According to r2SCAN meta-GGA, the (310) surface of TiNb4C4 (I4/m) has a surface energy γ of 2.05 J m-2.
At the r2SCAN+rVV10 level, Ag3RbTe2 (C2/m, #12) shows an elongation of the Wulff shape of 1.23, a flatness of the crystal's equilibrium form of 1.19, an area fraction of the dominant facet family in the Wulff shape of 19 %, an area-weighted mean surface energy from the Wulff construction of 0.41 J m-2, a nanoparticle formation energy (size 5 nm) of -0.359 eV atom⁻¹ and an equilibrium crystal shape (ECS) sphericity Ψ of 0.932.
At the HSE06 hybrid DFT level, alpha-MgSO4 shows a computed band gap of 7.79 eV.
According to r2SCAN meta-GGA, NiMg6(010) (P-1, #2) (without spin polarization) has a work function Φ of 3.57 eV.
At the r2SCAN meta-GGA level, TlCdZr2 (Cmmm, #65) shows a magnetization M of 0.00 μB/atom.
According to the study of doping limits (r2SCAN, against HSE06's band edges), Nb2PbO6 (Pnma, #62) has an n-type doping limit below the conduction band minimum of 0.25 eV and a p-type Fermi level limit above E_v of 1.15 eV.
At the the Wannier-Mott model (on r2SCAN's masses and permittivity) level, Ga2ZnSiAs4 (I-42m, #121) (remark: by the Wannier-Mott model) shows a computed exciton binding energy included in the optical gap of 0.01 eV.
At the r2SCAN+DMFT at 600 K with a fixed double counting, paramagnetic level, Mn2TaB4 (Immm, #71) (double counting: fixed, kelvin: 600) shows a DMFT bandgap E_g in the PM phase of 0.0 eV and a largest instantaneous local magnetic moment along one axis from DMFT of 2.35 μ_B.
According to r2SCAN+rVV10, Bi5Sn2In5(100) (C2/m, #12) has a surface energy γ of 0.46 J m-2.
At the r2SCAN meta-GGA level, ZrSnO4 (Cmmm) shows an atomic volume of 12.5 Å^3/atom.
According to r2SCAN meta-GGA, Mo3Nb4Ti(321) (Im-3m, #229) has a surface energy γ of 2.71 J m-2.
At the r2SCAN meta-GGA level, Mo6InS8(10-11) (R-3, #148) shows a surface energy γ of 0.41 J m-2.
At the r2SCAN meta-GGA level, La16GeSi23O72 (Cm, #8) shows a magnetization M of 0.00 μB/atom.
According to r2SCAN+rVV10, HgAg2GeSeS3 (Pc, #7) has a formation energy of -0.27 eV atom⁻¹.
At the G0W0 with spin-orbit coupling level, MgBaSiO4 (P63, #173) shows a computed band gap of 7.14 eV.
At the r2SCAN meta-GGA level, CrZr16As15 (Im-3m, #229) shows a rigidity modulus of 67 GPa and an elastic modulus of 169 GPa.
According to r2SCAN meta-GGA, interstitial C in Ca2Pt6Ge (C2/m) has a binding energy E_b of one inserted C atom of -1.73 eV, a ΔV_rel(C_i) of 12.3 Å^3 and a total magnetic moment of the cell with one extra C atom relative to the pristine cell of 0.00 μ_B.
At the r2SCAN+rVV10 level, AlBa3Sb3 (Cmce, #64) shows a magnetization M of 0.00 μB/atom.
At the r2SCAN+rVV10 level, TiHf2O6 (Pbcn, #60) shows an area-weighted mean surface energy from the Wulff construction of 1.589 J m-2, a flatness of the crystal's equilibrium form of 1.12, an elongation of the Wulff shape of 1.04 and a nanoparticle formation energy (size 5 nm) of -3.535 eV atom⁻¹.
At the r2SCAN, against HSE06's band edges level, V on Al's site in wurtzite AlN (P63mc) shows an E_C − E_D of 2.97 eV, an acceptor CTL w.r.t. VBM of 4.82 eV, a deepest defect energy level (above the VBM or below the CBM, whichever is closer) of 2.63 eV, a defect-related photoluminescence (PL) peak energy of 2.22 eV and a defect capture barrier E_b (classical) of 1.64 eV.
At the r2SCAN meta-GGA level, Ga3IrY (Pnma, #62) shows a formation energy of -0.72 eV atom⁻¹.
According to r2SCAN meta-GGA, AlInCu2TeS3 (P1, #1) has a formation energy of -0.67 eV atom⁻¹.
At the the study of a defect (r2SCAN, along one configuration coordinate) level, Ru at the Cu position (Ru_Cu) in Sn3Zn3Cu6Se4S8 (Cm, #8) shows a full width at half maximum of the defect emission at 300 K of 0.16 eV.
At the r2SCAN+rVV10 level, ScLuO2I2 (C2/m, #12) shows a formation energy of -2.88 eV atom⁻¹.
At the r2SCAN+U level, SnMnCaO4 (Imma, #74) shows a magnetization M of 0.00 μB/atom.
At the r2SCAN meta-GGA level, Mg2TiRh3 (P-3m1) shows a current spin polarisation (positive for majority spin) of 0.00 %, a lowest Drude plasma frequency in any crystal direction of 4.52 eV, an ω_p (maximum over directions) of 4.90 eV, a product of bulk resistivity and electron mean free path of 13.5 10⁻¹⁶ Ω m², a resistivity × electron MFP, best axis of 12.9 10⁻¹⁶ Ω m² and a resistivity × electron MFP, worst axis of 14.8 10⁻¹⁶ Ω m².
At the r2SCAN meta-GGA level, Pt3CrS4O16 (P-1, #2) shows a crystal density of 4.87 g/cc, a decomposition energy (negative if stable) of 103 meV/atom and a crystal binding energy relative to isolated atoms of 4.33 eV atom⁻¹.
According to r2SCAN meta-GGA, the (201) surface of K2ZnTiO4 (Pca21) has a surface energy γ of 0.68 J m-2.
According to DD-RSH-CAM, as a correction to r2SCAN+rVV10, the (10-11) surface of CaZn2As2 (P-3m1) (remark: about 0.4 eV more on a face of like energy) has an ionization energy (IE) calculated with the DD-RSH-CAM hybrid functional of 4.02 eV and a depth of the DD-RSH-CAM conduction band minimum below the vacuum level of 2.70 eV.
At the r2SCAN meta-GGA level, GaTaRh2 (Fm-3m, #225) shows an atomic volume of 14.9 Å^3/atom.
At the r2SCAN+U level, O′3-Ni2Na3SbO6 shows a crystal density of 5.17 g/cc and a decomposition energy (negative if stable) of -49 meV/atom.
At the RPBE level, the (001) surface of ZrTiPd (Amm2) (slab: large) shows a RPBE-calculated adsorption energy E_ads for OH of -2.421 eV.